With ωB97M-V//r2SCAN+rVV10, we obtain for the reaction Cu* + Br* → Cu vacancy + CuBr(g) at a top Cu atom (originally bonded to 3 Br) on (110) CuBr (surface unit cell of 1.78 nm²) (remark: not checked against measurements; the whole slab distorted, so it may not be the real surface) an energy to desorb the etch product of 2.86 eV.